First-principles data

WSTe in P2/m by r²SCAN+rVV10 => formation energy from the elements -0.29 eV per atom
ScSeF in Pmmn by r²SCAN+D3(BJ) => formation energy from the elements -2.87 eV per atom
silver oxide in P4_2/mnm by PBEsol => formation energy from the elements 0.02 eV per atom [experimental value: Ag2O (Pn-3m): formation enthalpy -31.1 kJ/mol (298.15 K)]
Pt3CrTi4 in P4/mmm by r²SCAN (remark: doubtful: it includes the strain energy of another functional's geometry) => formation energy from the elements -0.69 eV per atom
Mn2Hf7 in C2/m by PBEsol => formation energy from the elements -0.07 eV per atom
Ga2NiIr2CrTi2 in P-4m2 by LDA => formation energy from the elements -0.61 eV per atom
NbWSSe3 in C2/m by r²SCAN+D3(BJ) => formation energy from the elements -0.86 eV per atom
MgPb3S4 in Cmmm by r²SCAN => formation energy from the elements -0.86 eV per atom